First-principles data

DFT-HSE06 predicts that MgAg8Sn2 (space group No. 12) has an electronic density of states near the Fermi level (within about 0.4 eV) of 0.231 states/eV per atom. rMS-RPBEl predicts that GaAlNAs (space group No. 17) has an electronic density of states near the Fermi level (within about 0.4 eV) of 0.160 states/eV per atom. DFT-r2SCAN gives YRh2NiSi2 (space group No. 74) an electronic density of states near the Fermi level (within about 0.4 eV) of 0.368 states/eV per atom. HISS predicts that Va_P^{0} (site 1 of 2) in Y4P3Se (space group No. 139) (supercell size: 32 atoms) has an electronic density of states near the Fermi level (within about 0.4 eV) of 0.215 states/eV per atom. DFT-PBEsol gives Ag_Ta in rock salt TaC (space group No. 225) (1 of 27 replaced) an electronic density of states near the Fermi level (within about 0.4 eV) of 0.290 states/eV per atom. DFT-PBEsol gives Ge_Al in MoAl (space group No. 227) (1 of 16 replaced) (remark: doubtful: the average over energy may be far from the value at the Fermi level itself, and can even change the other way) an electronic density of states near the Fermi level (within about 0.4 eV) of 0.360 states/eV per atom. DFT-HSE06 predicts that a neutral Zn-on-Si antisite in Y3PdZn3Si2 (space group P31m) (27-atom cell) has an electronic density of states near the Fermi level (within about 0.4 eV) of 0.359 states/eV per atom. DFT-r2SCAN predicts that Zr_W (site 3 of 4) in W2TiMoSi4 (space group No. 25) (1 of 8 replaced) has an electronic density of states near the Fermi level (within about 0.4 eV) of 0.454 states/eV per atom. DFT-r2SCAN predicts that V2W (space group No. 194) has an electronic density of states near the Fermi level (within about 0.4 eV) of 0.701 states/eV per atom. DFT-r2SCAN predicts that Va_Ni^{0} (site 1 of 5) in CrNi14Ga (space group No. 123) (supercell size: 32 atoms) has an electronic density of states near the Fermi level (within about 0.4 eV) of 1.057 states/eV per atom, a spin polarization near EF of -40.15 %, a net μ_spin per cell of 20.82 Bohr magnetons and a largest atomic spin magnetic moment of 2.628 Bohr magnetons. DFT-HSE06 gives a neutral Sc-on-Co antisite in Sc4RuCo (space group I422) (24-atom cell) an electronic density of states near the Fermi level (within about 0.4 eV) of 0.757 states/eV per atom. DFT (LDA) gives Ta3Nb3S8 (space group Pm) an electronic density of states near the Fermi level (within about 0.4 eV) of 0.430 states/eV per atom. DFT-r2SCAN predicts that Fe_Co in cubic Laves phase TiCo2 (1 of 16 replaced) has an electronic density of states near the Fermi level (within about 0.4 eV) of 1.062 states/eV per atom, a spin polarization near EF of -32.65 % and a largest atomic spin magnetic moment of 2.263 Bohr magnetons. AM05 gives B_C (next to 5 Al) in Al4Zr2C5 (space group No. 166) (1 of 15 replaced) an electronic density of states near the Fermi level (within about 0.4 eV) of 0.221 states/eV per atom. DFT-r2SCAN predicts that Cd_Cu in La4CuZn (space group No. 123) (1 of 4 replaced) has an electronic density of states near the Fermi level (within about 0.4 eV) of 1.206 states/eV per atom. DFT-r2SCAN predicts that P_Se in Sc2Se (space group No. 164) (1 of 9 replaced) has an electronic density of states near the Fermi level (within about 0.4 eV) of 1.069 states/eV per atom. DFT-HSE06 predicts that Ta3Fe (space group Pm-3n) has an electronic density of states near the Fermi level (within about 0.4 eV) of 0.504 states/eV per atom. rVV10 gives Fe_In (3-fold site) in In3Se4 (space group No. 166) (1 of 12 replaced) an electronic density of states near the Fermi level (within about 0.4 eV) of 0.283 states/eV per atom, a spin polarization near EF of -31.23 %, a net μ_spin per cell of 3.887 Bohr magnetons and a largest atomic spin magnetic moment of 3.269 Bohr magnetons. DFT-HSE06 predicts that AgCu2 (space group No. 227) has an electronic density of states near the Fermi level (within about 0.4 eV) of 0.232 states/eV per atom. DFT (LDA) gives UCuSb (space group No. 194) an electronic density of states near the Fermi level (within about 0.4 eV) of 1.635 states/eV per atom, a spin polarization near EF of 28.97 % and a largest atomic spin magnetic moment of 1.833 Bohr magnetons. optPBE-vdW gives Sn substituting for Ga in BaGa (space group I4/mmm) (25% Sn) (remark: doubtful: the cells may differ in a second way, such as a distortion that only some of them made, so their differences needn't come from the stated change) an electronic density of states near the Fermi level (within about 0.4 eV) of 0.709 states/eV per atom. r2SCAN+SOC gives Va_Cu^{0} (site 5 of 5) in Pt2NiAgCu8 (space group No. 10) (supercell size: 24 atoms) an electronic density of states near the Fermi level (within about 0.4 eV) of 0.575 states/eV per atom. BLYP predicts that Ir5RhAl6 (space group No. 65) has an electronic density of states near the Fermi level (within about 0.4 eV) of 0.333 states/eV per atom. DFT (LDA) gives FeSbO4 (space group No. 65) an electronic density of states near the Fermi level (within about 0.4 eV) of 0.412 states/eV per atom, a spin polarization near EF of -34.05 % and a largest atomic spin magnetic moment of 3.762 Bohr magnetons.